First-principles data

HfSn3O8 (R-3m) by MACE-MPA-0 (machine-learned potential) -> formation enthalpy -2.11 eV/atom
K2TaNbO6 (Amm2) by LAK (remark: doubtful: it includes the strain energy of another functional's geometry) -> formation enthalpy -2.89 eV/atom
HfPtSe$_{4}$ (P2/m) by PBE+D3(BJ) -> formation enthalpy -0.76 eV/atom
Co$_{5}$C$_{8}$ (F-43m) by DFT-LDA (remark: doubtful: it includes the strain energy of another functional's geometry) -> formation enthalpy 1.21 eV/atom
ScMn$_{6}$Sn$_{4}$Ge$_{2}$ (P6/mmm) by PET-OMat-S (machine-learned potential) -> formation enthalpy -0.24 eV/atom
NbW$_{2}$Mo (C2/m), C2/m atomic arrangement with 44% mixed pairs by GGA-PBE (remark: doubtful: it includes the strain energy of another functional's geometry) -> formation enthalpy -0.05 eV/atom
Ge$_{2}$In$_{2}$O$_{5}$ (P-3m1) by rev-vdW-DF2 -> formation enthalpy -1.22 eV/atom
Ge2SbGaTe5 (P3m1) by DFT-LDA (remark: doubtful: it includes the strain energy of another functional's geometry) -> formation enthalpy -0.10 eV/atom